r2SCAN+rVV10 gives C8H6Cl4CuN4 (space group P21/c) a hole effective mass along the b axis of 2.9 m_0 and a hole effective mass along the a axis of 5.3 m_0.